Compound; Symmetry; Case; Method; Remark; Result
PbSiGe2; P-4m2, No. 115; Ga incorporated on the Si sublattice (Ga_Si), 1 in 8; r2SCAN; doubtful; near-Fermi-level density of states (DOS, window half-width ≈ 0.4 eV) 0.136 states/eV per atom
C54 TiGe2(010) slab; Fddd, No. 70; 6.4 Å film; PBEsol; -; work function φ 4.65 eV
CaNiGeH; P4/nmm; Ga substituting for Ge, 25% Ga; PBEsol; -; near-Fermi-level density of states (DOS, window half-width ≈ 0.4 eV) 0.378 states/eV per atom
Sc3InN4(11-20) slab; R-3m, No. 166; 8.0 Å film; PBE0; -; theoretical smallest direct gap 2.184 eV
InGaSb2; P3m1; (11-20) surface, 8.9 Å film; r²SCAN+D3(BJ); -; IP 4.96 eV
ScInN2; P4/mmm, No. 123; O incorporated on the N sublattice (O_N) (next to 2 In and 4 Sc), 1 in 16; LDA; -; "theoretical largest spacing between adjacent energy levels near the Fermi level 0.363 eV; theoretical electronic gap between occupied and empty levels 0.000 eV"
NbW2Mo3(010) slab; Amm2, No. 38; 4.5 Å film; PBEsol; doubtful: it includes the strain energy of another functional's geometry; surface energy γ 3.22 J m-2
In2GaSe3; P1, No. 1; 2D sheet, 1 layer; LDA; doubtful: it includes the strain energy of another functional's geometry; formation energy per atom -0.46 eV/atom
Pt4SeS7; -; Cl incorporated on the S sublattice (Cl_S) (site 1 of 3) in a sheet, 1 in 21; PBE; doubtful: the moment doesn't fit the electron count, so bands are partly filled on this k-mesh; "cell spin magnetic moment 0.504 Bohr magnetons; max. atomic spin moment m_s 0.051 Bohr magnetons"
SrPb3; Pm-3m, No. 221; -; LAK; -; near-Fermi-level density of states (DOS, window half-width ≈ 0.4 eV) 0.401 states/eV per atom
HfTi2ZrS8; P2/m; neutral Hf-on-Ti antisite (site 1 of 2), 24-atom cell, from the pure elements; r²SCAN+rVV10; doubtful: it includes the strain energy of another functional's geometry; E_form -0.83 eV
Mo2SSe3; P3m1, No. 156; Sb incorporated on the Se sublattice (Sb_Se) (site 1 of 3), 1 in 12; HSE06; doubtful; "cell spin magnetic moment 0.499 Bohr magnetons; max. atomic spin moment m_s 0.085 Bohr magnetons"